{"compound": "tetragonal Pa₂Se", "space_group": "P4/nmm", "method": "r2SCAN", "ΔEf [eV/atom]": -0.69}
{"compound": "TiTaB2", "space_group": "I41md", "method": "r2SCAN", "calculated bandgap [eV]": 0.00}
{"compound": "tetragonal Pt₂ThS₄", "space_group": "I4₁/a", "method": "r2SCAN", "volumetric mass density [g/cm³]": 8.77, "energy above the lowest-energy combination of other phases [meV atom⁻¹]": 70, "E_coh per atom [eV/atom]": 5.39}
{"compound": "K5TlCd2Ga2Se8", "space_group": "P21", "system": "temperature: 300", "method": "Boltzmann equation in PET-MAD, on a structure that the potential relaxed and DFT didn't", "coherence fraction κC/κL at 300 K (MLIP, BTE) [%]": 66.71, "fractional four-phonon scattering rate Γ4/Γ_tot of heat-carrying phonons at 300 K from the Boltzmann transport equation (BTE) using an ML interatomic potential [%]": 20.0, "mean free path above which phonons carry half of the heat at 300 K (Boltzmann transport, machine-learned potential) [nm]": 3.5, "lattice thermal conductivity along the a axis at 300 K from the Boltzmann transport equation with a machine learning interatomic potential [W/mK]": 0.22, "BTE-calculated LTC along the b axis at 300 K using a machine-learning force field (MLFF) [W/mK]": 0.32, "lattice thermal conductivity κL in the c direction at 300 K from the phonon BTE with a machine learning interatomic potential [W/mK]": 0.19}
{"compound": "cubic Ca₃PbTe₄", "space_group": "Pm3̄m", "method": "Meep, on r2SCAN+rVV10 with the gap of HSE06", "extinction ratio of the wire-grid polariser at a wavelength of 248 nm [dB]": 36.5, "optical transmission through the wire-grid polarizer (WGP) at 248 nm [%]": 43}
{"compound": "cubic BiTe", "space_group": "Fm3̄m", "method": "r2SCAN+rVV10, from the Fermi surface", "mean plasma frequency [eV]": 10.37}
{"compound": "orthorhombic Hg₂PoSe (012) surface", "space_group": "Pmmn", "method": "r2SCAN+rVV10", "remark": "perhaps lowered by a distortion", "E_surf [J/m^2]": 0.04}
{"compound": "orthorhombic TlYO₃", "space_group": "Ibca", "method": "r2SCAN", "ε_inf": 5.00, "frequency of the lowest Γ-point optical mode [cm^-1]": 67, "highest Γ-point phonon frequency including LO–TO splitting [cm^-1]": 576}
{"compound": "tetragonal TiRu₄Si₃ (103) surface", "space_group": "I4₁/amd", "method": "r2SCAN", "E_surf [J/m^2]": 2.24}
{"compound": "tetragonal CoNi₄Be₈", "space_group": "I4/mmm", "method": "r2SCAN", "elastic shear modulus [GPa]": 127, "Young's modulus [GPa]": 308}
{"compound": "orthorhombic ThV₄O₁₂", "space_group": "Pbcn", "method": "r2SCAN", "ΔEf [eV/atom]": -2.80}
{"compound": "Sc2Ni2GeTe", "space_group": "I-42d", "system": "(101) surface, no spin", "method": "r2SCAN", "E_surf [J/m^2]": 1.37}